crystal & space group & case & method & remark & result \\
\hline
VWO$_5$ & No. 107 & under 3 GPa & DFT (PBEsol) & - & atomic volume 16.1 Å³/atom \\
Sc$_2$AlN$_3$ & No. 71 & - & GW (G0W0 from PBE) & - & calculated bandgap energy 1.54 eV \\
CSi$_9$ & No. 44 & - & PET-OMAD-S (machine-learned potential) & - & Debye temperature Θ$_D$ from the average sound velocity 621.3 K \\
RuAl2 & P-3m1 & on the lattice of CoAl2 & DFT (PBE) & doubtful: differences from other cells or methods may come from unequal k-meshes, smearings or other settings & lowest ω$_{opt}$(Γ) (< 0 if imaginary) 186.2 1/cm \\
CuO & No. 131 & +2% strain along the [110] axis, no transverse cell relaxation & AM05 & - & electronic DOS in a window of about ±0.2 eV centered on the Fermi energy 0.547 states/eV per atom; avg. Fermi velocity v$_F$ 3.034 10⁵ m/s; strain energy per atom 1.794 meV per atom; σ$_{uniaxial}$ (tensile > 0) 2.695 GPa \\
Y$_2$InGaO$_6$ & No. 164 & - & DFT (PBEsol) & - & CBM effective mass 0.23 m_0 \\
body-centered cubic Ir & - & - & revTPSS & doubtful & total magnetic moment per atom 0.00 μB per atom \\
Mo$_2$S$_3$Te & No. 44 & under 4 GPa & vdW-DF-cx & doubtful & CBM effective mass 0.61 m_0 \\